Formula, Space group, System, Functional, Remark, Result
amorphous SiO2 with 4.1 OH/nm², -, "MoO2Cl2 adsorbed on a full inhibitor layer of ethanol (bound by EtOH + OH* → C2H5O* + H2O; 3.4 per nm²), less one molecule per cell,, 1.45 nm² cell, gas at 10 Pa", transition-state theory on HSE06-D3(BJ)//r²SCAN+rVV10, not checked against measurements; one patch of a glass that a learned potential made; the slab has a lower form; with estimated vibrations, "log10 of the equilibrium fractional coverage by the intact molecule, ignoring reactions (400 °C) -7.8"
cubic silicon, "Fd-3m, cubic", "in shear on (111) along [1-10], other stresses relaxed", DFT-PBEsol, -, true shear stress (at 21% shear strain) 7.40 GPa; true shear stress (at 24.5% shear strain) 7.64 GPa; true shear stress (at 28% shear strain) 7.46 GPa
GaMe3 adsorbed on bare amorphous InGaZnO4, -, "coverage 0.86 per nm², intact", r²SCAN+rVV10, "one small patch, and a learned potential made the glass; at best metastable, as a reacted form is lower in r2SCAN+rVV10", deformation energy of the surface 0.45 eV; deformation energy of the adsorbate 0.74 eV; interaction energy of the deformed adsorbate and surface -2.92 eV; nonlocal dispersion term of the adsorption energy -0.35 eV
gas-phase reaction YCl2(SH) → YCl2 + SH, -, -, ωB97M-V//PBE0-D3(BJ), not checked against measurements, bond dissociation enthalpy at 298 K 396.4 kJ/mol; Gibbs energy of reaction at 298 K and 1 bar 355 kJ/mol; Gibbs energy of reaction at 500 K and 1 bar 326 kJ/mol; Gibbs energy of reaction at 700 K and 1 bar 297 kJ/mol
CH4 on Ru(0001) bearing a (2×2) quarter layer of O at hcp sites, -, "coverage 0.99 per nm², intact", rev-vdW-DF2, not checked against measurements, adsorption energy (negative if bound) -0.26 eV
hydrogen-terminated 4H-SiC (0001) with bilayer-height steps, -, "reaction H(g) + H* → H2(g) (abstraction by a radical) at a surface C atom at a step's edge, 2.62 nm² cell", r²SCAN+rVV10, -, zero-point correction to the activation barrier (from the adsorbed state) -0.06 eV; zero-point correction to the transition-state energy (relative to the separated reactants) -0.04 eV; zero-point correction to the adsorption energy before reaction 0.02 eV; zero-point correction to the reaction energy (from the separated reactants to the separated products) -0.03 eV
Cu(111) (clean surface), -, "inhibitor layer of acetylacetone (enol) (bound by Hacac → C5H7O2* + ½ H2), 1.48 nm² cell, 0.7 molecules per nm²", r²SCAN+rVV10, -, work function 3.96 eV
Mg segregated at the Σ5 (310)[001] symmetric tilt grain boundary in fcc Al, -, one solute atom per 1.01 nm², RPBE, only its sign in r2SCAN was checked against measurements, Rice-Wang change in the work of separation per solute atom (negative if embrittling) (solute left where the cleavage finds it) 0.19 eV
a-In–Ga–Zn–O with cation ratio In:Ga:Zn = 2:1:2, -, "Zn atom (neighbours O at 1.97, 2.00, 2.06 and 2.16 Å; H at 1.66 Å; nearest metal Zn at 2.63 Å; 1.66 Å from the defect) at interstitial H (charge 0; as H on metal; nearest metals Zn at 1.7 Å, Ga at 3.0 Å, Zn at 3.4 Å, In at 3.4 Å and In at 3.5 Å)", LAK on r²SCAN geometries, a learned potential made the glass; the structure isn't a minimum in HSE06; the isotropic part lacks core polarization; this form is never the stable one in HSE06, isotropic ⁶⁷Zn hyperfine coupling -11.9 MHz; principal ⁶⁷Zn hyperfine value (smallest in size) 18.4 MHz; principal ⁶⁷Zn hyperfine value (middle in size) -25.2 MHz; principal ⁶⁷Zn hyperfine value (largest in size) -28.9 MHz
Mo thermal ALD on Mo(110) with MoO2F2 as the precursor and H2 as the co-reactant, -, "doses: 10 Pa for 2 s then 100 Pa for 10 s, with 5 s purges", a mean-field microkinetic model on r²SCAN+rVV10//rev-vdW-DF2 (worse than guessing on published processes), "this model missed its lab check; saturation is unsure, as dense layers rebuild the surface; no growth of Mo, with solid MoO2 favoured; that may be false, as this functional puts deposition too far uphill", net Mo growth per cycle (300 °C) 0.00 atoms/nm²; net Mo growth per cycle (400 °C) 0.00 atoms/nm²
trigonal Al3Pt2, "P-3m1, trigonal", point defect N_i, LAK + defect scattering theory, not checked against measurements, residual resistivity in the dilute limit (averaged over directions) 26.5 μΩ cm per at.%
monoclinic hafnium oxide, "P21/c, monoclinic", "point defect Cu_Hf, charge -1, spin 1, about C1 symmetry", DFT-HSE06, the ground state is unsure, net spin on all the Cu atoms 1.03 electrons; net spin on all the Hf atoms 0.00 electrons; net spin on all the O atoms 0.97 electrons
Si2N2O glass, -, "reaction Si-N + HBr → Si-Br + H-N of one molecule with one Si-N bond, at one 1.72 Å bond picked for a low transition state, with the attacked Si bonded to 1 O and 3 N, and the leaving N to 3 Si at angles of 87° and 122° to the bond", PBE0-D3(BJ) on r²SCAN+rVV10 geometries, a learned potential made the glass, "calculated gap of the cell at Γ (before the molecule comes) 4.96 eV; calculated gap of the cell at Γ (with the molecule beside it, before it reacts) 4.94 eV"
interstitial C at the metastable form of the coincidence interface of Si-terminated NiSi2(111) with N-terminated TiN(111), -, "one solute atom per 0.88 nm², matched at 7:12 surface cells, rotated by 10.9°, TiN strained by -2.8% and -2.8%", DFT-PBEsol, "the same calculation in r2SCAN missed its lab check; an idealized interface, with no sites tried inside the TiN; the clean interface may be only metastable; the conductor would break within itself first; the fracture surfaces are metastable", Rice-Wang change in the work of separation per solute atom (negative if embrittling) (solute on the TiN fracture surface) -1.57 eV
beta-silicon nitride, -, "point defect In_Si, charge -1", DFT-r2SCAN, -, displacement of In from the lattice site 0.10 Å
gas-phase dissociative electron attachment e⁻ + GaCl2(dmp) → GaCl(dmp) + Cl⁻, -, dmp: 3-dimethylaminopropyl, B2GP-PLYP-D3(BJ)//ωB97X-D3(BJ), not checked against measurements, thermochemical threshold energy at 0 K 1.19 eV